First-principles data

Calculations on La2I3Cl3 [P-6] with r²SCAN yield a κ_lat along the a axis at 300 K from the phonon Boltzmann equation in r2SCAN of 0.61 W m⁻¹ K⁻¹, a r2SCAN lattice thermal conductivity κ_L in the b direction at 300 K from the phonon Boltzmann equation of 0.61 W m⁻¹ K⁻¹, a lattice thermal conductivity along the c axis at 300 K (BTE, r2SCAN) of 1.27 W m⁻¹ K⁻¹, a κ-weighted median phonon MFP (r2SCAN, BTE, 300 K) of 16.2 nm, a Tr(κ_L)/3 of the isotopically pure material at 300 K (BTE, r2SCAN functional) of 0.83 W m⁻¹ K⁻¹ and a Γ_4ph/Γ_total of heat-carrying phonons at 300 K (r2SCAN, BTE) of 8.0 %.

With Boltzmann equation in r²SCAN, with Be's mass set to 65.4, we obtain for Cu2BeSnTe4 [I-4] (temperature: 300, mass of: Be, mass: 65.4) an average lattice thermal conductivity at 300 K (BTE, r2SCAN) with the atomic mass of one element changed of 8.45 W m⁻¹ K⁻¹, a r2SCAN Boltzmann-transport lattice thermal conductivity κ_l along the best-conducting direction at 300 K after mass substitution on one element of 8.87 W m⁻¹ K⁻¹, a r2SCAN BTE phonon thermal conductivity κ_ph in the direction of poorest heat conduction at 300 K, with one element assigned a different mass of 7.63 W m⁻¹ K⁻¹, a r2SCAN-BTE phonon thermal conductivity anisotropy factor (highest/lowest direction) at 300 K after changing the atomic mass of one element of 1.16, a mean phonon thermal conductivity of the isotopically pure crystal at 300 K from the Boltzmann transport equation in r2SCAN, with the mass of one element altered of 8.62 W m⁻¹ K⁻¹ and a mean phonon Γ/ω at 300 K (r2SCAN BTE, atomic mass of one species altered) of 1.04 %.